DFT results

With PBE0-D3(BJ), we obtain for the gas-phase reaction SnCl3(OPh) → SnCl3 + OPh (remark: not checked against measurements) a bond dissociation enthalpy at 298 K of 214.7 kJ/mol and a reaction entropy at 298 K and 1 bar of 172 J/(mol K).

Calculations on the gas-phase reaction SnMe3(NSi2H6) → SnMe3 + NSi2H6 (NSi2H6: disilylamido) with CCSD(T)//PBE0-D3(BJ) (remark: not checked against measurements) yield a bond dissociation enthalpy at 298 K of 377.3 kJ/mol.

With ωB97M(2)//PBE0-D3(BJ), we obtain for the gas-phase reaction ZnMeI → ZnI + Me (remark: the same calculation in ωB97M-V missed its lab check) a bond dissociation enthalpy at 298 K of 307.8 kJ/mol.

Calculations on the gas-phase reaction Fe(allyl)2 → Fe(allyl) + allyl with PBE0-D3(BJ) (remark: not checked against measurements; a ground state's spin is unsure) yield a bond dissociation enthalpy at 298 K of 316.6 kJ/mol and a reaction entropy at 298 K and 1 bar of 200 J/(mol K).